DFT results

## Bi4 Li1 Nb3 O14 [C2/c], neutral vacancy on the O sublattice (VO) (site 3 of 7), 44-atom cell, from the pure elements
r2SCAN+rVV10 results
defect formation energy: 4.72 eV